Computed values

Formula; Symmetry; Theory; Absorption of a small sphere in water (400 to 700 nm) [μm²/μm³]; Absorption of a small sphere in water (700 to 1350 nm) [μm²/μm³]
Sr₂Ag₃GaAl₄; P-4m2, tetragonal; r2SCAN meta-GGA; 23; 5.6
Rb2Hg2Bi; Immm; r2SCAN+rVV10; 17; 7.9
Sc₂ZrIr₃; Cmmm, orthorhombic; r2SCAN meta-GGA; 16; 4.4
LaSc₃Ni₈; P3m1, trigonal; r2SCAN meta-GGA; 14; 3.9
Sc₂RhCuIn₄; Amm2, orthorhombic; r2SCAN meta-GGA; 14; 5.5
Sr₃Pt₂Zn₃; Cmcm, orthorhombic; r2SCAN meta-GGA; 24; 7.0
Y₂ScP₂; P4/mbm, tetragonal; r2SCAN meta-GGA; 12; 6.9
MgPtTe; F-43m; r2SCAN meta-GGA; 9.7; 5.6